Calculated properties

When an In atom (bonded to 5 O at 2.03 to 2.27 Å) in amorphous InGaZnO4 of low density (5.53 g/cm³) (defect-free, quenched sample 5) is calculated with r2SCAN (remark: such values missed their lab check, which had only other elements; a learned potential made the glass), the ¹¹⁵In quadrupolar coupling constant C_Q is -244 MHz and the asymmetry ηQ of the quadrupole coupling tensor is 0.35.